Calculations on beta-Sn-type indium(III) antimonide (under biaxial strain of -0.8% in the (001) plane) with r²SCAN (remark: doubtful) yield a strain energy E$_{s}$ of 1.417 meV/atom.
Calculations on AgAu2In3 (space group P3m1) with GGA-PBEsol yield a volume of 20.7 Å^3/atom.